Calculated properties

r²SCAN predicts that one impact of a neutral 50 eV Ar atom on bare (100) face of Si with tilted dimers in p(2×2) periodicity (incident along the normal, aimed at a point 0.1 Å from the highest Si atom, on a line that passes 0.10 Å from Si at the top and 1.82 Å from Si 1.4 Å below the top, slab at 0 K) (remark: not checked against measurements; a longer run might end differently; one trajectory, not a mean) has a lasting energy change (of the relaxed slab and whatever left it, at rest, over the untouched slab and the free projectile) of 5.28 eV.